bare (0001) face of ruthenium, tricarbonyl(trimethylenemethane)ruthenium adsorbed on a full inhibitor layer of benzaldehyde (bound by benzaldehyde → C7H5O* + ½ H2; 2.5 per nm²), 1.57 nm² surface unit cell by transition-state theory on rev-vdW-DF2//r2SCAN+rVV10 (remark: not checked against measurements; with estimated vibrations) -> Arrhenius parameter E_a of molecular desorption at 250 °C 0.50 eV, lg(k_des/s⁻¹), molecular desorption, T = 150 °C 11.6, lg(k_des/s⁻¹), molecular desorption, T = 250 °C 12.7
bare W(110), WCl5 adsorbed on a full inhibitor layer of aniline (bound by aniline → C6H6N* + ½ H2; 2.0 per nm²), 1.48 nm² cell by transition-state theory on optB88-vdW//r2SCAN+rVV10 (remark: not checked against measurements; the inhibitors move aside, over an unknown barrier; with estimated vibrations) -> Arrhenius parameter E_a of molecular desorption at 400 °C 3.84 eV, lg(k_des/s⁻¹), molecular desorption, T = 250 °C -19.5, lg(k_des/s⁻¹), molecular desorption, T = 400 °C -11.2, lg(k_des/s⁻¹), molecular desorption, T = 550 °C -6.0
amorphous SiO2 with 4.1 OH per 100 Å² of surface, tricarbonyl(cycloheptatriene)molybdenum adsorbed on a full inhibitor layer of bis(dimethylamino)dimethylsilane (bound by SiMe2(NMe2)2 + H* → SiC4H12N* + C2H7N; 2.1 per nm²), 1.45 nm² surface unit cell by transition-state theory on optB88-vdW//r2SCAN+rVV10 (remark: not checked against measurements; one patch of a glass that a learned potential made; the slab has a lower form; with estimated vibrations) -> Arrhenius parameter E_a of molecular desorption at 250 °C 0.98 eV, lg(k_des/s⁻¹), molecular desorption, T = 150 °C 6.3, lg(k_des/s⁻¹), molecular desorption, T = 250 °C 8.5, lg(k_des/s⁻¹), molecular desorption, T = 350 °C 10.0
bare Cu(111), HfCl4 adsorbed on a full inhibitor layer of 1-octanethiol (bound by OctSH → C8H17S* + ½ H2; 6.1 per nm²), less one molecule per cell,, 1.48 nm² cell by transition-state theory on rev-vdW-DF2//r2SCAN+rVV10 (remark: not checked against measurements; with estimated vibrations) -> Arrhenius parameter E_a of molecular desorption at 250 °C 0.39 eV, lg(k_des/s⁻¹), molecular desorption, T = 150 °C 11.8, lg(k_des/s⁻¹), molecular desorption, T = 250 °C 12.7